Calculated properties

r²SCAN+U+rVV10 predicts that MnSeO₄ [R3̄] has a bulk modulus of 50 GPa.